{"formula": "TiVC", "sg": "R3m", "xc": "GGA-PBEsol", "DOS within ~0.2 eV of E_F [states/eV per atom]": 0.850, "average Fermi velocity [10⁵ m/s]": 2.770}
{"formula": "TiVO4", "sg": "Imm2, #44", "case": "(010) surface, 5.6 Å slab", "xc": "r²SCAN", "surface energy per unit area [J m-2]": 0.70}
{"formula": "MnFe4PdNi4", "sg": "P4mm", "case": "Co substituting for Ni (site 3 of 4), 25% Co", "xc": "PBEsol+DMFT", "largest local d moment surviving at long times in the paramagnet [μ_B]": 3.426, "largest instantaneous d-electron local moment [μ_B]": 3.605}
{"formula": "TlTaF6", "sg": "Fm-3m, #225", "case": "(110) surface, 10.0 Å slab", "xc": "HISS", "CBM depth below vacuum [eV]": 2.97}
{"formula": "chalcopyrite lithium aluminum telluride", "xc": "HSE", "calculated largest energy gap near the Fermi level [eV]": 3.134, "calculated HOMO-LUMO energy gap ΔE_HL [eV]": 3.134}
{"formula": "TiCuAl5", "sg": "R3m", "xc": "vdW-DF3-opt2", "DOS within ~0.4 eV of E_F [states/eV per atom]": 0.582}
{"formula": "Mo3Si4", "sg": "I4/mmm, #139", "case": "neutral vacant Mo site (Va_Mo) (14-fold site), 35 atoms per supercell", "xc": "r²SCAN", "average outward relaxation of the first-neighbor shell around the defect [angstrom]": -0.041, "maximum atomic displacement in the host lattice [angstrom]": 0.136}
{"formula": "Ga2AlN3", "sg": "P31m, #157", "case": "Sn replacing Ga (Sn_Ga) (site 1 of 2), 1-in-12 replacement", "xc": "GGA-PBEsol", "energy of substitution [eV]": 3.23}
{"formula": "CuBi", "sg": "Pmma", "xc": "HSE06+D3(BJ)", "remark": "doubtful: it includes the strain energy of another functional's geometry", "heat of formation [eV per atom]": 0.02}
{"formula": "SiO2 (silica)", "sg": "Ibam, #72", "case": "vanadium replacing Si (site 2 of 2), 1-in-12 replacement", "xc": "HSE", "calculated largest energy gap near the Fermi level [eV]": 3.005, "calculated HOMO-LUMO energy gap ΔE_HL [eV]": 3.005, "net spin magnetization integrated over the cell [μ_B]": 1, "largest local spin magnetic moment μ_spin [μ_B]": 0.787, "experiment": "undoped SiO2 (α-quartz, P3121): band gap = 8.9 eV"}
{"formula": "U2Co2Sn", "sg": "P4/mbm", "xc": "optPBE-vdW", "DOS within ~0.2 eV of E_F [states/eV per atom]": 1.909, "spin polarization near the Fermi level [%]": 61.39, "largest local spin magnetic moment μ_spin [μ_B]": 0.999}
{"formula": "ScMoB2", "sg": "Amm2", "case": "(010) surface, 8.1 Å film", "xc": "r²SCAN", "surface energy per unit area [J m-2]": 3.24}
{"formula": "ZnTe (zinc telluride)", "xc": "WC", "calculated largest energy gap near the Fermi level [eV]": 1.282, "calculated HOMO-LUMO energy gap ΔE_HL [eV]": 1.282, "experiment": "band gap = 2.2 eV (sphalerite)"}
{"formula": "Na4UO5", "sg": "I4/m, #87", "case": "(001) surface, 6.9 Å slab", "xc": "HSE", "calculated bandgap energy [eV]": 3.74}
{"formula": "Ti3WNi2", "sg": "P4/mmm, #123", "xc": "GGA-PBEsol", "wavenumber of the lowest-lying optical phonon at the Brillouin zone centre (negative if imaginary) [cm^-1]": 94.20}
{"formula": "In3Ga2AlSb6", "sg": "P-4m2, #115", "xc": "r²SCAN", "cell parameter a [angstrom]": 4.489, "c [angstrom]": 19.07}
{"formula": "ZrSnPtS6", "sg": "Cm", "xc": "HSE", "calculated minimum vertical band gap [eV]": 2.200, "reciprocal of the direction-averaged inverse hole effective mass [m0]": 0.817}
{"formula": "Ga2Al3O8", "sg": "C2/m", "case": "(100) surface, 9.0 Å film", "xc": "HSE", "DOS within ~0.2 eV of E_F [states/eV per atom]": 0.391}
{"formula": "Bi2Se2Te", "sg": "Immm", "case": "(100) surface, 10.6 Å film", "xc": "DFT-LDA", "remark": "doubtful: it includes the strain energy of another functional's geometry", "surface energy per unit area [J m-2]": 0.52}
{"formula": "Sr2Ag3ZnAl4", "sg": "C222, #21", "case": "In replacing Ag (In_Ag) (4-fold site), 1-in-9 replacement", "xc": "AM05", "energy of substitution [eV]": -0.07}
{"formula": "LiSr2RuO6", "sg": "I4/m", "xc": "GGA-PBEsol", "remark": "doubtful", "wavenumber of the lowest-lying optical phonon at the Brillouin zone centre (negative if imaginary) [cm^-1]": 61.94}
{"formula": "Ti4CuAg5", "sg": "Amm2, #38", "xc": "PET-OMat-S (machine-learned potential)", "V/N [Å3/atom]": 16.9}
{"formula": "BaCuGa3", "sg": "I4mm, #107", "case": "neutral H interstitial (H_i), 25-atom simulation cell, with respect to the elemental phases", "xc": "GGA-PBEsol", "ΔE_f [eV]": -0.12}
{"formula": "Ag3Cu", "sg": "P-6m2, #187", "case": "(11-20) surface, 7.0 Å slab", "xc": "EAM (force field)", "remark": "doubtful: the cells may differ in a second way, such as a distortion that only some of them made, so their differences needn't come from the stated change", "surface energy per unit area [J m-2]": 1.10}